First-principles data

* BiInSe3, sheet, ΔL/L0 = +3.6% along the in-plane direction orthogonal to a shortest lattice vector, other dimensions clamped: HSE06@PBE calculated lowest direct band-gap energy E_dir 1.220 eV
* CuGaCr4S8 (F-43m), -1% uniaxial strain along [111]: MACE-MPA-0 (machine-learned potential) strain energy 0.618 meV atom⁻¹, uniaxial stress (tension positive) -1.103 GPa